DFT results

Li2Sr2Mg2O5 (P-3m1, No. 164), neutral O vacancy (next to 6 Sr), simulation box of 33 atoms by GGA-PBE -> theoretical largest gap near EF 2.349 eV, theoretical HOMO-LUMO gap 0.324 eV